First-principles data

Formula  Space group  Theory  Result
AlCuRu2Sc4  R-3m  DFT-r2SCAN  average Bader charge of Sc 1.48 e; average Bader charge of Ru -2.06 e; average Bader charge of Cu -1.14 e; average Bader charge of Al -0.65 e
Al2AuCu  Pmm2  DFT-r2SCAN  average Bader charge of Cu -0.96 e; average Bader charge of Au -2.07 e; average Bader charge of Al 1.52 e
V3Rh3Pd2  Pmmm  DFT-r2SCAN  D(EF) 0.78 per eV per atom
Sc4GeC2Bi  P-6m2  DFT-r2SCAN  real part of the dielectric function at 633 nm -0.31; absorptive part ε2 of the complex permittivity for 633 nm light 17
Rh2Ba2Si  C2/c  DFT-r2SCAN  volume per atom 25.0 Å^3/atom
CuPdSr2As4  Amm2  DFT-r2SCAN  CIELAB lightness L* 72; CIE a* 3; b* value 10; CIELAB chroma 11
Ac2AsO2  P-1  DFT-r2SCAN  energy above hull (E_hull) 38 meV per atom; cohesive energy (E_coh) 5.99 eV per atom; ρ_calc 8.18 g/cm3; formation energy with SOC -2.872 eV per atom
Hf5P2Te4  R-3m  r2SCAN+rVV10  Hf-5d N(EF) per eV per Hf atom 0.41; P-3p N(EF) per eV per P atom 0.041; Te-5s N(EF) per eV per Te atom 0.006; Te-5p N(EF) per eV per Te atom 0.092
SnIn4Mg3  C2/m  DFT-r2SCAN  5s orbital population per In atom (occupied states) 1.4; DOS-weighted average of E − EF over occupied In 5s states -5.02 eV; 5p orbital population per In atom (occupied states) 2.3; DOS-weighted average of E − EF over occupied In 5p states -3.37 eV; 5s orbital population per Sn atom (occupied states) 1.7; DOS-weighted average of E − EF over occupied Sn 5s states -7.11 eV
HgPbK2F8  P2/m  DFT-r2SCAN  E_form -2.35 eV per atom
Zn3LiNaO4  Cm  r2SCAN shifted to the HSE06 gap  direct absorption onset at α = 1 μm⁻¹ 3.15 eV; computed blueshift of the absorption onset from the bandgap 0.02 eV; direct absorption onset at α = 10 μm⁻¹ 3.83 eV; direct absorption coefficient at 589 nm 0.00 per μm; theoretical maximum power conversion efficiency of a 0.5 μm thick solar cell from direct absorption 3.1 %
ZnFe2V  P4/mmm  DFT-r2SCAN  total magnetic moment per atom 0.00 Bohr magnetons per atom